| Formula | Symmetry | System | Method | Nearest-neighbour Er–Se distance, charge state +1 [angstrom] | Distance of the Er atom from the lattice site, charge +1 [angstrom] |
|---|---|---|---|---|---|
| wurtzite cadmium(II) selenide | #186 | Er atom occupying a Cd lattice site (Er_Cd) | HSE06 | 2.71 | 0.05 |